formula	system	functional	remark	result
amorphous In-Ga-Zn-O (In:Ga:Zn = 1:3:2)	O atom (bonded to 1 In and 2 Ga; 3.17 Å from the defect) at interstitial H (charge +1; as a hydroxyl; nearest metals Zn at 2.5 Å, In at 2.7 Å, Zn at 2.8 Å, Ga at 3.0 Å and Zn at 3.0 Å)	r2SCAN meta-GGA	such values missed their lab check; a learned potential made the glass	quadrupole coupling C_Q of ¹⁷O 5.15 MHz; field-gradient asymmetry η 0.29
amorphous In-Ga-Zn oxide (In:Ga:Zn = 2:2:1)	O atom (bonded to 1 In and 2 Ga; 2.78 Å from the defect) at interstitial H (charge -1; as a hydroxyl; nearest metals Zn at 2.5 Å, Ga at 2.5 Å, In at 2.8 Å, Zn at 2.8 Å and In at 3.0 Å)	HSE06 on r²SCAN geometries	such values missed their lab check; a learned potential made the glass; metals trap two of the electrons, and in HSE06 such forms are almost never as stable as charge +1	quadrupole coupling C_Q of ¹⁷O 5.74 MHz
a-InGaZnO4	O atom (bonded to 2 In, 1 Ga and 1 Zn; 2.82 Å from the defect) at an O vacancy holding two H (charge 0; as two H on metals; the missing O was bonded to 2 In and 1 Zn; nearest metals In at 2.0 Å, In at 2.4 Å, Zn at 3.2 Å, Ga at 3.3 Å and Ga at 3.6 Å)	HSE06 on r²SCAN geometries	such values missed their lab check; a learned potential made the glass	quadrupole coupling C_Q of ¹⁷O 2.03 MHz
amorphous In-Ga-Zn oxide (In:Ga:Zn = 2:1:2)	O atom (bonded to 3 In and 1 Zn at 1.95 to 2.29 Å), defect-free, quenched sample 3	r²SCAN with semicore states	such values missed their lab check; a learned potential made the glass	quadrupole coupling C_Q of ¹⁷O -2.33 MHz
a-In-Zn-O (cation ratio In:Zn = 1:1)	O atom (neighbours Zn at 2.06 Å (which has 4 O), In at 2.11 Å (5 O), In at 2.13 Å (5 O), In at 2.15 Å (6 O); 2.65 Å from the defect) at an O vacancy holding one H (charge +1; as H on metal; the missing O was bonded to 3 In and 1 Zn; nearest metals Zn at 2.0 Å, In at 2.2 Å, In at 2.2 Å, In at 2.7 Å and Zn at 3.3 Å)	r2SCAN meta-GGA	such values missed their lab check; a learned potential made the glass; the sign means little, as η is near 1	quadrupole coupling C_Q of ¹⁷O 2.65 MHz; field-gradient asymmetry η 0.95
amorphous In-Ga oxide (In:Ga = 1:5)	O atom (bonded to 3 Ga at 1.83 to 1.93 Å), defect-free, quenched sample 1	HSE06 on r²SCAN geometries	such values missed their lab check; a learned potential made the glass	quadrupole coupling C_Q of ¹⁷O 4.67 MHz
a-Ga-Zn-O (cation ratio Ga:Zn = 1:5)	O atom (bonded to 2 Ga and 1 Zn at 1.80 to 1.97 Å), no defects, quench #1	r2SCAN meta-GGA	such values missed their lab check; a learned potential made the glass	quadrupole coupling C_Q of ¹⁷O 5.49 MHz; field-gradient asymmetry η 0.46
amorphous In-Ga-Zn-O (In:Ga:Zn = 1:2:1)	O atom (bonded to 1 In and 2 Ga at 1.85 to 2.11 Å), no defects, quench #2	r2SCAN meta-GGA	such values missed their lab check; a learned potential made the glass	quadrupole coupling C_Q of ¹⁷O 5.95 MHz; field-gradient asymmetry η 0.41
a-Ga-Zn-O (cation ratio Ga:Zn = 5:1)	O atom (bonded to 3 Ga; 3.26 Å from the defect) at an O vacancy holding two H (charge 0; as two H on metals; the missing O was bonded to 2 Ga and 2 Zn; nearest metals Zn at 1.8 Å, Ga at 2.0 Å, Ga at 2.1 Å, Zn at 2.3 Å and Ga at 3.3 Å)	r2SCAN meta-GGA	such values missed their lab check; a learned potential made the glass	quadrupole coupling C_Q of ¹⁷O 5.77 MHz; field-gradient asymmetry η 0.64
amorphous In-Ga-Zn oxide (In:Ga:Zn = 4:2:3)	O atom (bonded to 3 In and 1 Zn; 3.65 Å from the defect) at an O vacancy (charge +2; the missing O was bonded to 2 In, 1 Ga and 1 Zn; nearest metals Zn at 2.0 Å, In at 2.2 Å, Ga at 2.3 Å, In at 2.6 Å and Zn at 3.1 Å)	LAK on r²SCAN geometries	such values missed their lab check; a learned potential made the glass	quadrupole coupling C_Q of ¹⁷O 1.24 MHz
amorphous In-Ga-Zn-O (In:Ga:Zn = 10:1:1)	O atom (bonded to 4 In at 2.05 to 2.30 Å), no defects, quench #4	HSE06 on r²SCAN geometries	such values missed their lab check; a learned potential made the glass	quadrupole coupling C_Q of ¹⁷O 1.93 MHz
a-Ga2O3	O atom (bonded to 3 Ga at 1.84 to 1.99 Å), no defects, quench #1	HSE06 on r²SCAN geometries	such values missed their lab check; a learned potential made the glass; the sign means little, as η is near 1	quadrupole coupling C_Q of ¹⁷O -2.94 MHz
a-In-Zn-O (cation ratio In:Zn = 5:1)	O atom (bonded to 3 In and 1 Zn; 2.97 Å from the defect) at an O vacancy (charge 0; the missing O was bonded to 4 In; nearest metals In at 2.0 Å, In at 2.1 Å, In at 2.3 Å, In at 2.4 Å and In at 3.5 Å)	HSE06 on r²SCAN geometries	such values missed their lab check; a learned potential made the glass; it may ionize in a larger cell	quadrupole coupling C_Q of ¹⁷O -2.58 MHz
amorphous In-Ga-Zn oxide (In:Ga:Zn = 5:1:6)	O atom (bonded to 2 In and 2 Zn at 2.03 to 2.18 Å), defect-free, quenched sample 3	r²SCAN with semicore states	such values missed their lab check; a learned potential made the glass	quadrupole coupling C_Q of ¹⁷O 3.10 MHz
amorphous In-Ga-Zn oxide (In:Ga:Zn = 3:1:2)	O atom (bonded to 3 In and 1 Zn; 3.05 Å from the defect) at an O vacancy holding two H (charge 0; as two H on metals; the missing O was bonded to 1 In, 1 Ga and 2 Zn; nearest metals Zn at 1.9 Å, Ga at 1.9 Å, Zn at 2.2 Å, In at 2.8 Å and Ga at 3.4 Å)	HSE06 on r²SCAN geometries	such values missed their lab check; a learned potential made the glass	quadrupole coupling C_Q of ¹⁷O 4.29 MHz
amorphous In-Ga-Zn-O (In:Ga:Zn = 4:1:1)	O atom (bonded to 1 In and 2 Zn at 1.82 to 2.06 Å), no defects, quench #2	r²SCAN with semicore states	such values missed their lab check; a learned potential made the glass	quadrupole coupling C_Q of ¹⁷O 3.75 MHz
a-Ga-Zn-O (cation ratio Ga:Zn = 1:1)	O atom (bonded to 1 Ga and 3 Zn at 1.87 to 2.12 Å), no defects, quench #1	r²SCAN with semicore states	such values missed their lab check; a learned potential made the glass	quadrupole coupling C_Q of ¹⁷O 2.24 MHz
a-In2O3	O atom (bonded to 4 In; 3.43 Å from the defect) at an O vacancy (charge 0; the missing O was bonded to 3 In; nearest metals In at 1.7 Å, In at 2.1 Å, In at 2.3 Å, In at 3.3 Å and In at 4.0 Å)	LAK on r²SCAN geometries	such values missed their lab check; a learned potential made the glass; the structure isn't a minimum in HSE06; it may ionize in a larger cell; the sign means little, as η is near 1	quadrupole coupling C_Q of ¹⁷O -0.98 MHz
amorphous In-Ga-Zn oxide (In:Ga:Zn = 5:1:3)	O atom (bonded to 3 In and 1 Zn; to 3 In without the defect; 3.58 Å from the defect) at an O vacancy holding two H (charge 0; as two H on metals; the missing O was bonded to 3 In and 1 Zn; nearest metals In at 2.0 Å, In at 2.5 Å, Zn at 2.5 Å, In at 2.7 Å and In at 2.8 Å)	r2SCAN meta-GGA	such values missed their lab check; a learned potential made the glass; includes a lasting rearrangement of the glass; the sign means little, as η is near 1	quadrupole coupling C_Q of ¹⁷O 3.71 MHz; field-gradient asymmetry η 0.93
amorphous In-Ga oxide (In:Ga = 3:1)	O atom (bonded to 4 In at 2.16 to 2.34 Å), defect-free, quenched sample 4	r2SCAN meta-GGA	such values missed their lab check; a learned potential made the glass; the sign means little, as η is near 1	quadrupole coupling C_Q of ¹⁷O 1.58 MHz; field-gradient asymmetry η 0.97
amorphous In-Ga-Zn-O (In:Ga:Zn = 1:1:2)	O atom (bonded to 1 In, 1 Ga and 2 Zn; 3.98 Å from the defect) at interstitial H (charge -1; as a hydroxyl; nearest metals Zn at 2.4 Å, Zn at 2.5 Å, Zn at 2.6 Å, In at 2.8 Å and Zn at 3.1 Å)	LAK on r²SCAN geometries	such values missed their lab check; a learned potential made the glass; it may ionize in a larger cell; metals trap two of the electrons, and in HSE06 such forms are almost never as stable as charge +1	quadrupole coupling C_Q of ¹⁷O 1.40 MHz
amorphous In-Ga-Zn oxide (In:Ga:Zn = 1:3:6)	O atom (bonded to 1 Ga and 2 Zn at 1.84 to 1.89 Å), defect-free, quenched sample 3	HSE06 on r²SCAN geometries	such values missed their lab check; a learned potential made the glass	quadrupole coupling C_Q of ¹⁷O 5.80 MHz